Simulation summary

According to PBEsol, a neutral Cu vacancy in CuGa2Te4 (I-42m) (35-atom cell, from the pure elements) has a formation energy of 0.67 eV.
According to r²SCAN, In4GaP2Sb3 (P1) has a lattice constant a of 4.389 Å, a lattice constant b of 6.188 Å and a lattice constant c of 11.62 Å.
According to v2-sregTM, NbSi₂C₃ (Imm2, #44) has a density of states within about 0.2 eV of the Fermi level of 0.396 states/eV per atom.
According to r²SCAN, a Cd₂HgS₃(0 1 0) slab (Cmc2₁, #36) (3.6 Å slab) has an ionization energy of 5.82 eV.
At the PBEsol level, Mn₂Pt₆Ni (Fmmm, #69) (remark: not the ground state) shows a lattice constant a of 3.862 Å, a lattice constant b of 11.27 Å, a lattice constant c of 11.58 Å, a density of 17.65 g/cm³, a mean distance to the nearest neighbour of 2.604 Å and a shortest distance between two atoms of 2.583 Å.
At the r2SCAN+SOC level, Ti_W (site 1 of 2) in W₄MoC₅ (P-6m2, #187) (site fraction 1/16) (remark: doubtful: it includes the strain energy of another functional's geometry) shows a substitution energy of 0.04 eV.
At the MS1 level, a La₂NiCuGe₂(11-20) slab (P-6m2, #187) (8.3 Å slab) shows a work function of 3.59 eV.
At the PET-OMat-S+D3(BJ) (machine-learned potential) level, Si_P in TiP₂O₆F₂ (P-3, #147) (site fraction 1/6) shows a substitution energy of 0.33 eV.
At the r2SCAN+rVV10 level, VNbO₄ (C2/c, #15) shows a largest spin moment on one atom of 1.534 μB.
According to r2SCAN+SOC, neutral V_Sn in Au₂Cu₂Sn (P4/mbm, #127) (30-atom supercell, referenced to the pure elements) (remark: doubtful: it includes the strain energy of another functional's geometry) has a formation energy of 0.84 eV.
At the r2SCAN+SOC level, neutral V_Sb in Ti₅In₂Sb (I4/mmm, #139) (calculated in a cell of 32 atoms) shows a density of states within about 0.4 eV of the Fermi level of 0.986 states/eV per atom.
According to r2SCAN+rVV10, Mo substituting for Bi (site 2 of 3) in Bi3Te2Se (P-3m1) (1 in 18) has a net spin moment of the cell of 3 μB and a largest spin moment on one atom of 2.370 μB.
At the PBEsol level, an Y₂Cu₂O₅(0 1 0) slab (C2/m, #12) (5.8 Å slab) shows an electron affinity of 4.25 eV.
According to MACE-MPA-0 (machine-learned potential), Ni_Pd in Hf₄PdGa (P4/mcc, #124) (site fraction 1/4) has a substitution energy of 0.37 eV.
At the PBEsol0 level, stannite Cu₂CdSnSe₄ (I-42m, #121) shows a calculated gap between filled and empty levels of 1.073 eV.
At the r²SCAN level, a neutral Co-on-Fe antisite (next to 8 Fe) in Fe6CoNi (R-3m) (32-atom cell) shows a density of states within about 0.4 eV of the Fermi level of 0.493 states/eV per atom, a spin polarisation near the Fermi level of -41.97 %, a net spin moment of the cell of 76.36 μB and a largest spin moment on one atom of 3.035 μB.